Computed values

| Compound | Symmetry | System | Method | Remark | Result |
|---|---|---|---|---|---|
| MnNiSi | P63/mmc | at 1.5 GPa | DFT (LDA) | - | atomic volume 10.6 Å³/atom |
| rhombohedral Ca2MnCl6 | R-3 | - | DFT (LDA) | - | E_form -2.06 eV/atom |
| Ca2Ir4InGe3 | P-4m2 | -2.4% uniaxial strain along [001] | DFT (r2SCAN) | - | DOS within ~0.2 eV of E_F 0.411 states/eV per atom; strain energy per atom 3.145 meV/atom; tension-positive uniaxial stress -2.554 GPa |
| monoclinic Mg4MnCd3S4Te4 | Cm | - | DFT (r2SCAN) | - | shortest center-to-vertex distance in the Mg coordination polyhedron 2.439 Å; distance from Mg to its farthest first-shell neighbor 2.777 Å |
| TaPd12 | Im-3 | - | EAM (force field) | - | wavenumber of the lowest-lying optical phonon at the Brillouin zone centre (negative if imaginary) 63.55 cm⁻¹ |
| tetragonal URuAl5 | P4/mmm | - | DFT (r2SCAN) | not the ground state | DOS within ~0.2 eV of E_F 0.775 states/eV per atom; spin polarization near the Fermi level 48.33 %; maximum local spin moment 2.164 Bohr magnetons |
| NaCu2VS4 | P-42m | +1.2% uniaxial strain along [110] | hybrid DFT (HSE06) | doubtful | m_h* (harmonic average over directions) 0.765 m_e |
| MgCu2-type PuAl2 | - | - | optB86b-vdW+SOC | not the ground state | magnetic moment per atom 1.66 μB/atom |
| trigonal Tc3Si2Te6 | P-31c | - | DFT-PBEsol | - | atomic volume 22.8 Å³/atom |
| orthorhombic Mo3Pt5 | Pmm2 | uniaxial strain ∥ [100]: +2.4% | MEAM (force field) | - | atomic volume 15.0 Å³/atom |
| orthorhombic NiCuSn8 | C222 | - | PET-OMat-S (machine-learned potential) | - | E_form -0.05 eV/atom |
| trigonal Cs2YScO4 | P-3m1 | - | DFT (LDA) | - | calculated direct gap E_g,dir 2.893 eV |